Computed values

With rev-vdW-DF2//r²SCAN+rVV10, we obtain for the reaction ZrCl3* + F* + HCl(g) → ZrCl4* + HF(g) at the added Zr atom (originally bonded to 6 F) on β-ZrF4(100) + 1 ZrF4 unit (1.54 nm² cell) (remark: not checked against measurements; a state may be metastable) an energy change on ligand uptake of 0.37 eV.
Calculations on the gas-phase reaction Mo(SiH3)F5 → MoF5 + SiH3 with PBE0-D3(BJ) yield a r(Mo-Si), leaving ligand, reactant geometry of 2.574 Å, a total Wiberg-Mayer bond order to the leaving ligand of 0.79, a relaxed bond force constant k_relaxed for the bond that dissociates of 133 N/m, a net Bader charge on the leaving group in the reactant of 0.46 e and an electronic dissociation energy to unrelaxed fragments of 165 kJ/mol.